First-principles data

C6Hf2NbTi3 (space group No. 12) by SCAN -> density of electronic states g(E) within roughly 0.4 eV on either side of the Fermi level 0.188 states/eV per atom
Pt3Al (space group P4/mbm) by DFT (LDA) -> density of electronic states g(E) within roughly 0.4 eV on either side of the Fermi level 0.528 states/eV per atom